Computed values

Within transition-state theory on PBEsol with r²SCAN+rVV10's prefactor, a single Cu adatom at a B-type step on Cu(111) with 50% Ge in the edge row, at every other site (remark: the same calculation in r2SCAN+rVV10 missed its lab check on barriers; the added element's arrangement is assumed) is found to have a single-path hop rate of a step-attached adatom along the step foot at 25 °C of 280000 s⁻¹, a single-path hop rate of a step-attached adatom along the step foot at 100 °C of 7e+06 s⁻¹, a single-path hop rate of a step-attached adatom along the step foot at 250 °C of 2.8e+08 s⁻¹ and a single-path hop rate of a step-attached adatom along the step foot at 400 °C of 2.1e+09 s⁻¹.